Simulation summary

- CHCCHCHCC(ads) → CCCHCHCC(ads) + H(ads) on the Rh(100) surface: optB88-vdW//rev-vdW-DF2 (remark: the same calculation in rev-vdW-DF2 missed its lab check) activation barrier from the adsorbed reactant 0.86 eV
- reaction Ni(EtCp)2* → Ni(EtCp)* + (EtCp)* on Ni/Si-terminated NiSi(111) precovered with 5.2 Cl per nm², periodic surface cell of 1.54 square nanometres: RPBE//rev-vdW-DF2 (remark: the layer rearranges into a higher form than its reference, and a lower one may exist; the search may have missed a lower arrangement of the layer; a lower path may have been missed; DFT didn't follow the whole path; the saddle is mainly another motion than the bond's breaking; the reactant is unbound in this method, so this means little) activation barrier from the adsorbed reactant 1.54 eV
- loss of one O atom from adsorbed HCHO to the Ir(111) surface, leaving CH<sub>2</sub>* and O*, at a CH<sub>2</sub>CHCH<sub>2</sub> precoverage of 2.9 per nm², periodic surface cell of 1.03 square nanometres: RPBE//rev-vdW-DF2 activation barrier from the adsorbed reactant 1.08 eV, reverse activation barrier from the separately adsorbed products 1.30 eV, energy of the transition state less that on the clean surface, both relative to the gas 0.45 eV
- reaction MoHCp(CO)3* → MoCp(CO)3* + H* on Mo(110) precovered with 9.1 CO per nm², periodic surface cell of 1.75 square nanometres: optB88-vdW//rev-vdW-DF2 (remark: the same calculation in rev-vdW-DF2 missed its lab check on clean surfaces' barriers) activation barrier from the adsorbed reactant 0.04 eV, energy of the transition state less that on the clean surface, both relative to the gas 1.28 eV
- reaction Al(CH3)3* → Al(CH3)2* + CH3* on Al-terminated RuAl(100) precovered with 1.2 (EtCp) per nm², periodic surface cell of 1.61 square nanometres: rev-vdW-DF2 (remark: this method missed its lab check on clean surfaces' barriers; the barrier may be too high, as the path starts above the reactants' lowest state; the saddle has no imaginary mode on a rigid slab; the layer rearranges into a higher form than its reference, and a lower one may exist; the search may have missed a lower arrangement of the layer) activation barrier from the adsorbed reactant 0.50 eV, energy of the transition state relative to the gas-phase reactant -0.94 eV
- reaction Ru(PhEt)(chd)* → Ru(PhEt)* + chd* on Ru(0001) precovered with 7.5 O per nm², 1.59 nm² cell, PhEt: ethylbenzene, chd: 1,3-cyclohexadiene: RPBE//rev-vdW-DF2 (remark: the path may rise further; only an estimate, as no saddle converged; the reactant is unbound in this method, so this means little) activation barrier from the adsorbed reactant 1.13 eV
- the reaction CH2CH* → CH2* + CH* on Al-terminated Ni2Al3(10-11): RPBE//rev-vdW-DF2 activation barrier from the adsorbed reactant 1.07 eV
- the reaction AlH2(iPr-amd)* → AlH2* + iPr-amd* on Al/Cu-terminated θ-CuAl2(101), iPr-amd: N,N'-diisopropylacetamidinate: rev-vdW-DF2 (remark: this method missed its lab check) activation barrier from the adsorbed reactant 0.98 eV, energy of the transition state relative to the gas-phase reactant -0.39 eV